| Crystal | Symmetry | Case | Functional | Remark | Result | observed |
|---|---|---|---|---|---|---|
| Cu | - | - | BLYP | - | DOS within ~0.2 eV of EF 0.294 states/eV per atom; Fermi-surface average of vF 11.46 10⁵ m/s; orientationally averaged unscreened plasma frequency 9.076 eV; bulk resistivity × MFP, directional mean 6.910 10⁻¹⁶ Ω m² | plasma energy 9.3 eV (optical constants) |
| W3Ge2Si4 | Cm, No. 8 | +1.5% biaxial strain in the (001) plane | r2SCAN meta-GGA | - | longest Ge–neighbour distance in the first coordination sphere 2.722 angstrom; strain along the (001) plane normal -0.683 % | - |
| CoFe2O4 | Fd-3m | - | GGA-PBE | - | DOS within ~0.4 eV of EF 0.764 states/eV per atom; spin polarization near the Fermi level -95.25 %; max. atomic spin moment ms 2.263 μB | - |
| V2CN | P4/mmm | -0.8% biaxial strain in the (110) plane | GGA-PBE | - | unit cell dimension a 2.919 angstrom; unit-cell edge length c 4.107 angstrom; mass per unit volume 6.071 g/cc; mean nearest-neighbor separation 2.052 angstrom; d_min(N–first shell) 2.052 angstrom; longest N–neighbour distance in the first coordination sphere 2.076 angstrom | - |
| Zr3Te2S | R32, No. 155 | +0.8% biaxial strain in the (0001) plane | GGA-PBE | without LO-TO splitting | highest Γ-point phonon frequency 245 cm⁻¹ | - |
| Al2PAs | R3m | +3% uniaxial strain along [0001] | r2SCAN meta-GGA | - | cell volume per atom 22.1 Å^3/atom | - |
| Li2SbVO6 | R-3, No. 148 | - | GGA-PBEsol | - | θD^el 702.0 K | - |
| Be2GaN2Cl | P-6m2, No. 187 | - | mBJ | doubtful | hole effective mass mh* harmonically averaged over directions 0.830 m_e | - |